Ag_n (n = 2) on O-precovered Mo(110) (½ ML O in threefold hollows, 2×1 periodicity), lowest-energy 2D structure, lying flat
functional: r2SCAN+rVV10
shortest Ag-Ag distance within the cluster: 2.78 Å
shortest distance to a surface Mo atom: 2.80 Å
net Bader charge on the cluster: -0.03 e
net Hirshfeld spin moment on the cluster: 0.0 μB
adhesion energy against the free cluster frozen in this shape (positive if bound): 3.44 eV

Ag4 cluster adsorbed on monolayer MoSe2, lowest-energy 2D structure, lying flat
functional: r2SCAN+rVV10
shortest Ag-Ag distance within the cluster: 2.63 Å
shortest distance to a surface Se atom: 2.70 Å
net Bader charge on the cluster: 0.28 e
net Hirshfeld spin moment on the cluster: 0.0 μB
adhesion energy against the free cluster frozen in this shape (positive if bound): 1.64 eV